At the PBEsol on r2SCAN geometries level, Au migration by the vacancy mechanism in RuAl (Pm-3m) (on Ru's site, paired with a vacancy of Ru) (remark: the same calculation in r2SCAN missed its lab check; an upper bound) shows an activation energy of diffusion at a fixed vacancy concentration of 2.36 eV.